* reaction WCp2* + O* → W(Cp)* + cyclo[CH(O)CHCHCHCH]* on W(110): optB88-vdW//rev-vdW-DF2 (remark: this method puts whole depositions too far uphill) reaction energy (each species adsorbed separately) 1.50 eV
* elementary step AlH2Cl* + * → AlHCl* + H* on Mo(110): optB88-vdW//rev-vdW-DF2 (remark: this method puts whole depositions too far uphill) reaction energy (each species adsorbed separately) -0.22 eV